First-principles data

Crystal; Case; Method; Remark; Result
amorphous InGaZnO4 of low density (5.53 g/cm³); "Ga atom (bonded to 4 O; 3.89 Å from the defect) at an O vacancy holding one H (charge -1; as H on metal; the missing O was bonded to 1 In, 1 Ga and 1 Zn; nearest metals Zn at 1.8 Å, In at 2.4 Å, Ga at 2.8 Å, In at 2.9 Å and Zn at 3.0 Å)"; LAK on r2SCAN geometries; "such values missed their lab check; a learned potential made the glass; metals trap two of the electrons, and in HSE06 such forms are almost never as stable as charge +1; includes a lasting rearrangement of the glass"; ⁷¹Ga quadrupolar coupling constant C_Q -15.9 MHz
α-cristobalite SiO₂(101) surface with 4.9 single silanol groups per nm²; "surface Si atom (bonded to 4 O; 2.9 Å below the surface's top heavy atom; one of 4 alike)"; HSE06 ΔSCF on r2SCAN+rVV10 geometries; its lab check passed, but had no case like this; Si 2p3/2 XPS binding energy on the vacuum scale with single-line experimental calibration 108.67 eV